Calculated properties

Q: What does r2SCAN give for Zn3WN4 in Pmn21?
A: The closest W–N contact distance is 1.86 Å and the closest Zn–N contact distance is 2.02 Å.

Task: estimate the HSE06 result for Mnᵢ migration in yttrium oxide fluoride (YOF) in R-3m, no. 166 (rhombohedral, charge state +2, unpaired electrons: 5) (remark: In r2SCAN the search met a form with two or more host atoms on other elements' sites, 2.6 eV under the path's top).
Answer: migration energy for two-dimensional diffusion in the (0 0 1) plane 3.22 eV

Q: What does DD-RSH-CAM give for a v_La center in La₂O₉SiTi₂ in C2/m, no. 12 (Wyckoff position 4i (0.11, 0, 0.69))?
A: The ε(1-/3-) − Ev is 2.52 eV and the Ec − ε(1-/3-) is 3.02 eV.

Q: What does r2SCAN give for a (10-10)-oriented surface of Al₁₃Ba₇ in P-3m1, no. 164 (outermost layer 2 Al, subsurface Ba₂Al₃, 2 Al and Ba₂Al₃)?
A: The work function is 3.13 eV.

Q: What does r2SCAN give for B on Be's site next to Li on Be's site in wurtzite BeO in P63mc (remark: some electrons of B_Be–Li_Be(-4) may be the host's own; B_Be–Li_Be(-4) may not be converged)?
A: The metastable ε(3-/4-) − Ev is 7.88 eV.

Q: What does r2SCAN with HSE06 band edges give for C on O's site in pseudowollastonite-type BaGeO3 in C2/c (site 8f at 0.11 0.31 0.75)?
A: The unpaired-spin count for q = -2 is 0.00.

Task: estimate the r2SCAN with HSE06 band edges result for tantalum-site vanadium in silver tantalate (AgTaO₃) in R-3c, no. 167 (remark: further charges may be stable).
Answer: ZPL position for hole capture by a center of charge -1 1.94 eV, Franck–Condon relaxation energy on hole trapping by the -1 charge state 0.70 eV, avg. phonon energy (h⁺ capture at q = -1) 80 meV, ΔEb (classical, nonradiative hole capture, q = -1) 0.56 eV, luminescence band maximum for radiative capture of a hole by the defect with charge -1 1.25 eV and free-to-bound emission linewidth at 300 K (hole capture in charge state -1) 0.58 eV

Q: What does PBE0 give for Li on Zn's site next to N on O's site in InGaZnO4 in P2/m (an ordered alloy)?
A: The binding energy Eb ((Li_Zn-N_O)¹⁻ from Li_Zn¹⁻ + N_O⁰, energy cost of separating the pair) is 0.05 eV and the binding energy Eb ((Li_Zn-N_O)²⁻ from Li_Zn¹⁻ + N_O¹⁻, energy cost of separating the pair) is -0.70 eV.

Q: What does r2SCAN+rVV10 on a learned potential's paths give for Alᵢ migration in ordered In₀.₈₇₅Al₀.₁₂₅P in F-43m, no. 216 (ion charge: 3, path: the easiest)?
A: The migration barrier is 1.49 eV.

Q: What does r2SCAN give for a (102)-oriented surface of F₇RhSr₂ in P2₁/c, no. 14 (outermost layer F, subsurface 4 F and SrRh, from the bulk band edges)?
A: The electron affinity (EA) is 4.25 eV.

Q: What does HSE06 give for a (112)-oriented surface of KPPdS₄ in P4₂/mnm, no. 136 (outermost layer S, subsurface half a plane of P and 2 S, from the bulk band edges)?
A: The E_vac − E_VBM is 6.30 eV.

Task: estimate the r2SCAN+rVV10 with HSE06 band edges result for a v_O center in C₄H₁₂CaO₁₀ in P-1, no. 2 (2i site at (0.3, 0.14, 0.4), in equilibrium with the host's decomposition products).
Answer: formation energy E_f of the defect with charge 0 for a Fermi level at the top of the valence band 1.53 eV

Task: estimate the r2SCAN result for a self-trapped hole polaron in uranic oxide (UO₃) in Pm-3m, no. 221 (remark: The perfect crystal gains by a distortion that a defect or a carrier set off in another calculation, so it is probably unstable at 0 K, and these numbers are for the undistorted form; no self-trapped carrier was found).
Answer: trapping energy E_trap 0.00 eV

Task: estimate the r2SCAN result for the (010) surface of CaPtSi in P21/c (ending in Pt over CaSi).
Answer: scalar surface stress ½ Tr f (positive if tensile) 0.9 N/m

Task: estimate the r2SCAN+rVV10 with HSE06 band edges result for an As_Ge center in ordered Sn₀.₅Ge₀.₅Te in R3m, no. 160 (Δμ at the growth limit of lowest defect ΔHf) (remark: further charges may be stable).
Answer: energy of defect formation with the Fermi level at the gap centre 0.72 eV

Task: estimate the r2SCAN+rVV10 result for a random mixed crystal of InSb₀.₉₃₃N₀.₀₆₇ in F-43m, no. 216.
Answer: volume 32.9 Å3/atom